Crystal; Case; Functional; Remark; Result
bare β-Ga2O3(010); reaction GaCl3(CH3CN)* + 3 H* (on O) → Ga vacancy holding 3 H + GaCl3(CH3CN)(g) at a top Ga atom (originally bonded to 3 O), 1.37 nm² cell; RPBE//r2SCAN+rVV10; "not checked against measurements; a state may be metastable; the surface is metastable, as it has a lower form"; etch product desorption energy 1.06 eV
bare W(110); ordered monolayer of the carboxylic acid C12H22O2 (R-COOH → RCOO* + ½ H2, R = undec-10-enyl), 4.72 molecules per nm², 1 per cell; BEEF-vdW on rev-vdW-DF2 geometries; "this kind of calculation missed its lab check; such changes were mostly too negative; a carboxylate has bent over, and binds through its carbon too"; ΔΦ -0.69 eV